First-principles data

* NiHfY (space group P4/nmm, No. 129), neutral Y vacancy, 24-atom supercell: r²SCAN maximum host-atom displacement 0.232 angstrom
* GaAl5As6 (space group P2), neutral As interstitial, 24-atom cell: r²SCAN maximum host-atom displacement 0.999 angstrom
* Zn2KBO3Br2 (space group R32, No. 155), neutral Cu at an interstitial site, 36-atom supercell: r²SCAN maximum host-atom displacement 1.823 angstrom
* Cd2YbSb2 (space group P-3m1, No. 164), neutral C at an interstitial site, 30-atom supercell: r²SCAN maximum host-atom displacement 0.203 angstrom
* NiHgF6 (space group R-3), neutral Li interstitial, 32-atom cell: r²SCAN maximum host-atom displacement 0.361 angstrom
* SnInAg14 (space group P4/mmm, No. 123), neutral Ar at an interstitial site, 32-atom supercell: r²SCAN maximum host-atom displacement 0.827 angstrom
* Pb7S3Se3Te (space group P1, No. 1), neutral Te self-interstitial, 28-atom supercell: HSE06 maximum host-atom displacement 1.460 angstrom
* Al2Ga5N5P2 (space group P1, No. 1), neutral Al vacancy (4-fold site), 28-atom supercell: r²SCAN maximum host-atom displacement 0.506 angstrom